Q: What does LAK on r²SCAN geometries give for an In atom (bonded to 6 O; 3.25 Å from the defect) at an O vacancy (charge +2; the missing O was bonded to 2 In and 1 Zn; nearest metals Zn at 2.2 Å, In at 2.3 Å, In at 2.7 Å, Zn at 3.2 Å and In at 3.3 Å) in amorphous In-Ga-Zn-O (In:Ga:Zn = 5:1:3) (remark: such values missed their lab check, which had only other elements; a learned potential made the glass)?
A: The C_Q (e²qQ/h) of ¹¹⁵In is 87 MHz.

Q: What does r²SCAN ΔSCF give for an In atom (with a share of the trapped electrons; neighbours O at 2.09, 2.09 and 2.11 Å; nearest metal Ga at 2.61 Å; 2.21 Å from the defect) at an O vacancy holding one H (charge -1; as H on metal; the missing O was bonded to 3 In and 1 Ga; nearest metals In at 2.2 Å, In at 2.2 Å, Ga at 2.6 Å, In at 2.9 Å and In at 3.0 Å) in amorphous In-Ga-Zn oxide (In:Ga:Zn = 4:1:1) (remark: not checked against measurements; a learned potential made the glass; metals trap two of the electrons, and in HSE06 such forms are almost never as stable as charge +1; includes a lasting rearrangement of the glass; without the cell's charged background, about 0.2 eV higher per unit of positive charge)?
A: The In 3d core-level binding energy shift relative to the In average in the defect-free film is -0.23 eV.

Task: estimate the r²SCAN+rVV10 result for vacancy-compensated Al-doped Pca2₁ Hf₀.₅Zr₀.₅O₂, Al on 6.25% of cation sites and vacancies on 1.56% of O sites (film orientation (001), +2% biaxial strain, single quasi-random Hf₁₅Zr₁₅Al₂O₆₃ supercell, lowest unconstrained path located for switching 32 formula units) (remark: not checked against measurements; the path passes a structure below both polar states; its saddle is one of uniform reversal).
Answer: energy barrier to polarisation reversal, ΔEb 31.2 meV per formula unit

Task: estimate the rev-vdW-DF2//r²SCAN+rVV10 result for the reaction Si2H6(g) → Si2H5* + H* (dissociative adsorption) at two bonded surface atoms (bare Si and bare Si) on otherwise H-covered Si(110) (1.25 nm² cell) (remark: r2SCAN+rVV10 missed its lab check on barriers).
Answer: surface reaction barrier from the adsorbed reactant, E_act 0.35 eV, ΔETS with reactants at infinite separation as reference -0.13 eV, reverse activation barrier Ea(rev) 2.08 eV and ΔE‡_overall, largest rise from any state to a subsequent one 0.35 eV

Q: What does B2GP-PLYP-D3(BJ)//ωB97X-D3(BJ) give for the gas-phase dissociation WO2(OEt)2 → WO(OEt)2 + O (remark: not checked against measurements)?
A: The ΔE_diss(0 K) is 7.07 eV.

Q: What does r2SCAN meta-GGA give for B in an interstitial position in TiAl₃ (I4/mmm) (energetically preferred site, B with 5 Al and 1 Ti neighbors) (remark: rough, from a coarse k-mesh)?
A: The relaxation volume is 3.5 Å3.

Task: estimate the ωB97M-V//ωB97X-D3(BJ) result for the gas-phase reaction Hf(CH3)2Cp2 + SiH3NHSiH3 → Hf(N(SiH3)2)(CH3)2Cp + CpH (second reactant: a molecular model of an imide bridge; surface modeled: silicon nitride) (remark: not checked against measurements).
Answer: ΔHr(T = 298 K) 66.0 kJ/mol, molar Gibbs energy change on reaction at 100 °C and a pressure of 1 bar 58.1 kJ/mol, molar Gibbs energy change on reaction at 200 °C and a pressure of 1 bar 56.6 kJ/mol, molar Gibbs energy change on reaction at 300 °C and a pressure of 1 bar 55.1 kJ/mol and molar Gibbs energy change on reaction at 400 °C and a pressure of 1 bar 53.8 kJ/mol

Q: What does HISS give for O-deficient site (V_O) with added S close to the a-SiO₂/a-InGaZnO₄ interface (0.8 Å from interface 1 on the amorphous InGaZnO₄ side) (remark: one site in one model; a lower structure may be missing; not checked against measurements)?
A: The binding energy of S relative to a free S atom (positive if bound), charge state +2 before and after binding is 2.01 eV and the energy gain on capture of a free S atom (positive if bound), Fermi level at the a-InGaZnO₄ conduction band minimum is 4.41 eV.